Calculated properties

| Compound | Symmetry | Method | Result |
|---|---|---|---|
| orthorhombic PtPd2Ge | Fmmm | r²SCAN | volumetric mass density 13.3 g/cm^3 |
| In2AlCrSe6 | C2/c | r²SCAN | bulk modulus B_0 59 GPa |
| YMgZn2 | P63/mmc | r²SCAN | 4d-projected electron count per Y site in the occupied bands 3.0; occupied Y 4d band centre relative to E_F -1.98 eV; 3d-projected electron count per Zn site in the occupied bands 10; occupied Zn 3d band centre relative to E_F -7.56 eV |
| Pt8Ga2As | P4/mmm | r²SCAN | plasma frequency 2.70 eV; rms electron group velocity at E_F 2.97 ×10⁵ m/s; λ × ρ_0 23.4 ×10⁻¹⁶ Ω m²; minimum plasma energy ħω_p 2.65 eV; ħω_p (max) 2.80 eV; resistivity–mean free path product along the best axis 22.0 ×10⁻¹⁶ Ω m² |
| orthorhombic InPt3Mg2 | Cmmm | r²SCAN | magnitude of C_Q(In) 32.6 MHz; highest zero-field quadrupole resonance frequency of the In nuclei 5.12 MHz |
| HfZrBiP | P-6m2 | r²SCAN | interband imaginary permittivity ε″ at 0.5 eV 54; interband imaginary permittivity ε″ at 0.75 eV 44; interband imaginary permittivity ε″ at 1 eV 33; interband imaginary permittivity ε″ at 1.25 eV 27; interband imaginary permittivity ε″ at 1.5 eV 22; interband imaginary permittivity ε″ at 2 eV 17 |
| Cs2CuNiCl6 | I4/mmm | r²SCAN+U+rVV10 | cell volume per atom 24.7 Å^3/atom |
| cubic Zn4IrGd | F-43m | r²SCAN shifted to the HSE06 gap | long-wavelength refractive index 4.64; high-frequency dielectric constant ε_∞ 21.6; real refractive index (589 nm) 6.34; direct absorption edge (α = 1 μm⁻¹) 1.26 eV; calculated blueshift of the absorption onset from the bandgap 0.31 eV; direct absorption edge (α = 10 μm⁻¹) 1.55 eV |
| montroydite (mercury(II) oxide) | - | r²SCAN+rVV10 | electron effective mass for density of states calculations 2.6 m_e; conduction-band effective DOS at 300 K 1.1e+20 per cm³; gap to the next-higher conduction band 1.38 eV; hole mass 1.3 m_e; hole density-of-states effective mass 5.0 m_e; valence-band effective DOS at 300 K 2.8e+20 per cm³ |
| tetragonal Rh2NiHf | P4/mmm | r²SCAN | minimum Hf–Rh interatomic distance 2.71 Å; minimum Ni–Rh interatomic distance 2.71 Å |
| cubic ZnAgCuRh | F-43m | r²SCAN | interband imaginary permittivity ε″ at 0.5 eV 35; interband imaginary permittivity ε″ at 0.75 eV 28; interband imaginary permittivity ε″ at 1 eV 27; interband imaginary permittivity ε″ at 1.25 eV 22; interband imaginary permittivity ε″ at 1.5 eV 20; interband imaginary permittivity ε″ at 2 eV 15 |
| monoclinic Re2RbO2F9 | P2/c | r²SCAN+rVV10 | 2p-projected electron count per F site in the occupied bands 5.5; barycentre of the filled part of the F 2p band referenced to the valence band edge E_v -5.00 eV |
| orthorhombic Al2Cu3Sr | Cmcm | r²SCAN | 3d-projected electron count per Cu site in the occupied bands 9.8; occupied Cu 3d band centre relative to E_F -3.31 eV; 3p-projected electron count per Al site in the occupied bands 2.9; occupied Al 3p band centre relative to E_F -3.09 eV |
| Sr6Sb3As | P21/c | r²SCAN+rVV10 | 4p-projected electron count per As site in the occupied bands 5.0; barycentre of the filled part of the As 4p band referenced to the valence band edge E_v -1.10 eV |
| cubic GaKCs2F6 | Fm-3m | r²SCAN | energy offset between the first and second valence bands 0.00 eV |
| orthorhombic Sn3AlTi12 | Pmmm | r²SCAN | bulk resistivity times mean free path along the axis where the product is largest 24.2 ×10⁻¹⁶ Ω m²; charge-current spin polarization P_j 36 % |